Formula & Space group & Theory & Remark & Enthalpy of formation [eV per atom] & experiment \\
\hline
CdNSc$_3$ & #221 & GGA-PBEsol & - & -1.08 & - \\
monoclinic In$_2$AlGaN$_3$Sb & Cm & LDA & doubtful: it includes the strain energy of another functional's geometry & -0.24 & - \\
K2SiF2Cl4 & C2/m & GGA-PBEsol & - & -2.13 & - \\
SbSc$_4$Te$_4$ & #12 & GGA-PBEsol & - & -1.20 & - \\
CN$_2$Rb$_2$ & #12 & HSE & - & -0.46 & - \\
BaH$_2$Pt & #166 & SCAN+rVV10 & - & -0.72 & - \\
Co$_6$Ga$_3$Nb$_2$Ti & #71 & r²SCAN & - & -0.41 & - \\
Ag$_2$Ga$_2$S$_3$Te & #156 & r2SCAN+D3(BJ) & - & -0.13 & - \\
AlIn$_4$P$_3$Sb$_2$ & #44 & r²SCAN & - & -0.31 & - \\
CaCd$_2$S$_4$Zn & #160 & r2SCAN+rVV10 & doubtful: it includes the strain energy of another functional's geometry & -1.14 & - \\
V2PdGa & P4/mmm & r2SCAN+SOC & - & -0.30 & - \\
CoAu2AgIn & P3m1 & r2SCAN+rVV10 & - & 0.10 & - \\
Hg$_4$Mg$_2$SeTe$_5$ & #8 & GGA-PBEsol & - & -0.39 & - \\
Ca$_2$IO$_6$Sc & #146 & BLYP & doubtful: it includes the strain energy of another functional's geometry & -2.22 & - \\
OsSb4 & C2221 & TPSS & - & 0.08 & - \\
Pb$_3$Se$_2$SnTe$_2$ & #42 & GGA-PBEsol & - & -0.40 & - \\
AlCa$_2$LiO$_4$ & #121 & r²SCAN & - & -2.89 & - \\
GaSe & #58 & LDA & doubtful: it includes the strain energy of another functional's geometry & -0.43 & GaSe (phase not stated): formation enthalpy -161.2 kJ/mol \\
Zn4S2SeTe & Pm & AM05 & doubtful: it includes the strain energy of another functional's geometry & -0.60 & - \\
N$_4$SiSnZn$_2$ & #82 & RPA@r2SCAN & doubtful: it includes the strain energy of another functional's geometry & -0.48 & - \\
NbTa$_3$ & #63 & HSE & doubtful: it includes the strain energy of another functional's geometry & 0.00 & - \\
Cr$_5$Ru$_3$ & #123 & MACE-MPA-0 (machine-learned potential) & - & 0.12 & - \\
AgLa$_5$S$_8$ & #82 & SCAN & doubtful: it includes the strain energy of another functional's geometry & -2.26 & - \\
Ag$_2$InLa$_3$ & #123 & r2SCAN+rVV10 & - & -0.38 & - \\
HgS$_4$TeZn$_4$ & #1 & r²SCAN & - & -0.74 & - \\
NWZr & #157 & r²SCAN & - & -0.83 & - \\
MoN$_3$TiZr & #44 & GGA-PBEsol & - & -1.38 & - \\
O$_{11}$Sc$_2$Ti$_4$ & #12 & MACE-MPA-0 (machine-learned potential) & - & -3.27 & - \\
Na$_2$O$_2$Zn & #139 & GGA-PBEsol & - & -1.35 & Na2O2Zn (phase not stated): formation enthalpy -188 kcal/mol (298 K) \\
PbPt$_4$Si$_3$Ti$_4$ & #121 & PET-OMAD-S (machine-learned potential) & - & -0.85 & - \\
CoCuAl2 & Pmc21 & r²SCAN & - & -0.27 & - \\
AgGeO$_4$Sc & #82 & GGA-PBEsol & - & -1.90 & - \\